DFT results

When Sc₂Ni₃Ir (022̄1) (space group R3̄m, no. 166) (spin-restricted) is calculated with r2SCAN, the workfunction is 3.97 eV. When Ti₂Ni₂In (100) (space group P4₂/mnm, no. 136) (spin-restricted) is calculated with r2SCAN, the workfunction is 3.85 eV. When Ta₃Ni₇ (011̄) (space group P1̄, no. 2) (spin-restricted) is calculated with r2SCAN, the workfunction is 4.65 eV. When Y₄C₇ (102̄) (space group P2₁/c, no. 14) is calculated with r2SCAN, the workfunction is 3.38 eV. When MnGa₂ (111) (space group P4/mmm, no. 123) is calculated with r2SCAN, the workfunction is 4.48 eV. When ScZr₂Ni (010) (space group Cmcm, no. 63) (spin-restricted) is calculated with r2SCAN, the workfunction is 3.94 eV. We ran RPBE on Ce₂Ni₅B₄ (110) (space group C2/m, no. 12) (spin-restricted) and found that its workfunction is 3.39 eV. When Ti₄NbC₄ (001) (space group I4/m, no. 87) is calculated with r2SCAN, the workfunction is 3.92 eV. When ZrVFe (010) (space group Amm2, no. 38) is calculated with r2SCAN, the workfunction is 3.81 eV. We ran RPBE on Fe₃Co₄Ge₂ (101̄0) (space group P3̄m1, no. 164) and found that its workfunction is 4.32 eV. When Y₄As₃S (100) (space group I4/mmm, no. 139) is calculated with r2SCAN, the workfunction is 3.22 eV. We ran r2SCAN on the (210) surface of Ni3PtGe4 (space group P21/m) (no spin) and found that its workfunction is 4.97 eV. When Th₂Ge (112) (space group I4/mcm, no. 140) is calculated with r²SCAN+rVV10, the workfunction is 3.21 eV. We ran r2SCAN on Ta₅W₂ (101̄7) (space group R3̄m, no. 166) and found that its workfunction is 4.83 eV. When Zr₃N₂ (112̄3) (space group R3̄c, no. 167) is calculated with PBEsol, the workfunction is 3.67 eV. When AcGaN (101̄1) (space group R3̄m, no. 166) is calculated with r2SCAN, the workfunction is 3.47 eV.